Calculated properties

Crystal  Space group  Functional  Remark  net magnetic moment μ [μ_B/atom]
PdTlCsF₆  F4̄3m, No. 216  r2SCAN+rVV10  -  0.0
B₂O₃ (boron oxide)  P2₁/m, No. 11  r2SCAN+rVV10  -  0.0
Os₂SrK₂O₇  I4/mmm, No. 139  DFT-r2SCAN  -  0.0
LaPdP  P63/mmc  DFT-r2SCAN  -  0.0
Na₂SnO₃ (sodium stannate)  C2/m, No. 12  DFT-r2SCAN  -  0.0
Mn₂PN₄  Fd3̄m, No. 227  DFT-r2SCAN  -  0.7
Si₃B₂N₆  P31m, No. 157  DFT-PBE  -  0.0
SrMn3O4  R-3m  r2SCAN+U  the magnetic order is undecided  0.0
Zn₂Eu₂As₃  C2/m, No. 12  DFT-PBE  -  2.0
Pt₃Y₂Si  P6/mmm, No. 191  DFT-r2SCAN  -  0.0
cubic FeKRb₂F₆  -  PBE0  -  0.0
Ba4HfTi3O12  R-3m  r2SCANh  -  0.0
CsCl-type HgLa  -  DFT-PBEsol  the magnetic order is undecided  0.1
Cu2HfS3  P31m  DFT-PBE  -  0.0
TlAg3Te2  P-1  r2SCAN+rVV10  -  0.0
La₂TeI₂  R3̄m, No. 166  optB86b-vdW  -  0.0